Calculated properties

[r2SCAN+rVV10 on r2SCAN geometries] HfO2(-111) (monoclinic, clean surface), one impact of a neutral 25 eV Ar atom, incident along the normal, on a line that passes 0.83 Å from O 1.0 Å below the top and 1.46 Å from Hf 1.5 Å below the top, slab at 0 K, at the moment of the greatest force on the projectile (remark: not checked against measurements; one trajectory, not a mean): PE vs. resting slab + distant projectile = 13.90 eV
[vdW-DF2] B2H6 adsorbed on a bare CoSi2(111) slab with a Si-Co-Si surface trilayer, coverage 0.91 × 10¹⁴ cm⁻², molecular state (remark: not checked against measurements; at best metastable, as a reacted form is lower in r2SCAN+rVV10): energy of adsorption, negative when adsorption is favorable = -0.23 eV
[LDA] rutile TiO2 with 2 Ti replaced by Y and 1 oxygen vacancy in a supercell of 8 formula units, film orientation: (001), biaxial strain: 0%, configuration: lowest-energy found, space group: Imm2, axes: ideal rutile (a ≤ b) (remark: not checked against measurements; undoped rutile TiO2 comes out much too soft; includes local shifts around the defects): average a-axis polar displacement of titanium atoms = 0.076 Å, mean Ti polar displacement ⟨u_b⟩ = 0.076 Å, average Ti polar off-centering along c = 0.000 Å, ionic polarisation using formal charges = 9.7 μC/cm2
[HSE06 on r2SCAN geometries] amorphous InGaZnO4 cooled from the melt at 3 K/ps, O atom (bonded to 2 In, 1 Ga and 1 Zn; 3.17 Å from the defect) at interstitial H (charge +1; as a hydroxyl; nearest metals Zn at 2.4 Å, In at 2.7 Å, Zn at 2.9 Å, Ga at 3.0 Å and Zn at 3.0 Å) (remark: such values missed their lab check; a learned potential made the glass; includes a lasting rearrangement of the glass): ¹⁷O quadrupole coupling C_Q (eQV_zz/h) = 4.34 MHz
[harmonic transition-state theory on RPBE//rev-vdW-DF2] reaction Al(C2H5)* + H* → Al* + C2H6* on Al-terminated γ-TiAl(110): log10 k_fwd (s⁻¹ per site, unit coverages) at 200 °C = -9.1, log10 k_fwd (s⁻¹ per site, unit coverages) at 300 °C = -5.2, log10 k_fwd (s⁻¹ per site, unit coverages) at 400 °C = -2.4, log10 of the reverse rate coefficient in s⁻¹ per surface site at 300 °C, for unit coverages of the reacting species = 0.0
[ωB97M(2)//PBE0-D3(BJ)] gas-phase reaction Hf(NiPr2)(OMe)3 → Hf(NHiPr)(OMe)3 + propene (remark: not checked against measurements): single-step barrier height in enthalpy at 298 K = 282.9 kJ/mol
[rev-vdW-DF2] Ru(acac)(CO)2 adsorbed on Al-terminated RuAl(100), acac: acetylacetonate: d_min(Ru–Al), adsorbate Ru to surface Al = 2.55 Å, shortest Ru_ads–Ru_surf distance = 3.03 Å, d_min(O–Al), adsorbate O to surface Al = 1.79 Å, d_max(Ru-C) within the adsorbate = 2.25 Å, longest intra-adsorbate C-C bond length = 1.52 Å, d_Ru–O of the adsorbed species = 2.30 Å
[RPBE + a Boltzmann size-effect model] CaPd2P2 in I4/mmm, single-crystalline, specularity parameter p = 0, average over crystal orientations (remark: not checked against measurements; its bulk resistivity comes from a calculation that missed its lab check): resistivity at 295 K for a film thickness of 5 nm = 41.8 μΩ·cm, resistivity at 295 K for a film thickness of 10 nm = 34.0 μΩ·cm, resistivity at 295 K for a film thickness of 20 nm = 30.0 μΩ·cm, resistivity at 295 K for a film thickness of 50 nm = 27.7 μΩ·cm
[harmonic transition-state theory on optB88-vdW//rev-vdW-DF2] CH2CO* fragmentation step giving CH2* + CO* on an Mo(321) slab (remark: the same calculation in rev-vdW-DF2 missed its lab check on barriers): 200 °C forward rate constant, log10(k/s⁻¹) = 5.3, 300 °C forward rate constant, log10(k/s⁻¹) = 6.7, 400 °C forward rate constant, log10(k/s⁻¹) = 7.8, log10 of the reverse rate coefficient in s⁻¹ per surface site at 300 °C, for unit coverages of the reacting species = 4.5, common logarithm of the reaction probability per molecule striking the surface from the gas at 300 °C = 0.0
[r2SCAN-D4//ωB97X-D3(BJ)] gas-phase negative ion formation via e⁻ + InO(OH) → In(OH) + O⁻ (remark: not checked against measurements): minimum energy thermochemically required for the reaction at 0 K = 1.05 eV
[harmonic transition-state theory on r2SCAN+rVV10//rev-vdW-DF2] Co(CO)4* fragmentation step giving Co(CO)3* + CO* on an Co(0001) slab (remark: the same calculation in rev-vdW-DF2 missed its lab check on barriers; a ligand is bound by another atom than usual; it probably has a faster way to split; further bonds break past the saddle): log10 of the reverse rate coefficient in s⁻¹ per surface site at 300 °C, for unit coverages of the reacting species = 9.5
[HSE06-D3(BJ)//r2SCAN+rVV10] OH-terminated amorphous SiO2 (4.1 OH nm⁻²), (cyclopentadienyl)trimethoxohafnium adsorbed on a full inhibitor layer of acetic acid (bound by AcOH + OH* → C2H3O2* + H2O; 3.4 per nm²), less one molecule per cell,, 1.45 nm² surface unit cell (remark: not checked against measurements; one patch of a glass that a learned potential made; the slab has a lower form): energy of molecular adsorption, with negative values meaning bound = -1.04 eV
[r2SCAN+rVV10 with PBEsol's Born charges and ε∞] TiO2 anatase, (001) film clamped to the lattice of SrVO3, space group I41/amd, the ideal anatase cell's axes a ≤ b, single domain at 0 K and fixed strain (remark: this method missed its lab check): orientationally averaged static dielectric constant = 61.6, static dielectric constant perpendicular to the film = 27.2, zero-frequency relative permittivity along a = 78.8, b-axis static k value = 78.8, zero-frequency relative permittivity for E ∥ c = 27.2
[r2SCAN] the bcc W(110) / 7 N atoms per nm² / bcc W(110) junction, listed from the bottom up, close-packed rows parallel (remark: an idealized interface): net Bader charge per unit area of the N = -11.4 e/nm²
[LAK on r2SCAN geometries] amorphous In-Zn oxide (In:Zn = 1:1), Zn atom (bonded to 4 O at 1.95 to 2.04 Å), defect-free, quenched sample 4 (remark: such values missed their lab check; a learned potential made the glass): nuclear quadrupole coupling constant C_Q of ⁶⁷Zn = 28.2 MHz
[r2SCAN-D4//ωB97X-D3(BJ)] the gas-phase ligand exchange SiH3N(CH3)2 + SiH2I2 → SiH3I + SiH2IN(CH3)2 (remark: not checked against measurements): activation enthalpy ΔH‡ at 298 K for the singlet pathway from isolated reactants = 46.9 kJ/mol